First-principles data

We ran DFT-PBEsol on a neutral La vacancy in La2ScFeO6 in P-1 (30-atom cell) (remark: not the ground state) and found that its net spin moment of the cell is 10 μB and its largest spin moment on one atom is 2.950 μB.